Calculated properties

| compound | system | functional | remark | ¹⁷O quadrupole coupling C_Q (eQV_zz/h) [MHz] |
|---|---|---|---|---|
| InGaZnO4 in the amorphous phase | O atom (bonded to 2 In and 1 Zn; 2.96 Å from the defect) at an O vacancy holding two H (charge 0; as two H on metals; the missing O was bonded to 2 In, 1 Ga and 1 Zn; nearest metals In at 2.1 Å, Zn at 2.2 Å, Ga at 2.3 Å, In at 2.6 Å and Zn at 3.0 Å) | LAK on r²SCAN geometries | such values missed their lab check; a learned potential made the glass | 4.78 |